{"compound": "amorphous In0.58Sn0.42O1.71", "method": "r2SCAN+rVV10", "remark": "a learned potential made the glass", "specific heat capacity in the harmonic approximation at 500 K [J/g·K]": 0.424, "specific heat capacity in the harmonic approximation at 600 K [J/g·K]": 0.437}
{"compound": "Fe0.81Ni0.07B0.12 glass", "method": "r2SCAN meta-GGA", "remark": "a learned potential made the glass", "specific heat capacity in the harmonic approximation at 100 K [J/g·K]": 0.237, "specific heat capacity in the harmonic approximation at 150 K [J/g·K]": 0.332, "specific heat capacity in the harmonic approximation at 200 K [J/g·K]": 0.385, "specific heat capacity in the harmonic approximation at 250 K [J/g·K]": 0.417, "specific heat capacity in the harmonic approximation at room temperature [J/g·K]": 0.437, "specific heat capacity in the harmonic approximation at 400 K [J/g·K]": 0.459}
{"compound": "amorphous As0.18S0.82", "method": "r2SCAN+rVV10", "remark": "a learned potential made the glass", "average BEC of As [e]": 1.70, "average BEC of S [e]": -0.37}
{"compound": "amorphous Si69Al31 oxynitride with 40% N", "method": "r2SCAN+rVV10", "remark": "a learned potential made the glass; this method failed its lab check; its conductivities tend to be low", "Allen-Feldman thermal conductivity at room temperature [W/m-K]": 1.22, "thermal diffusivity κ/(ρc) at room temperature [mm²/s]": 0.583}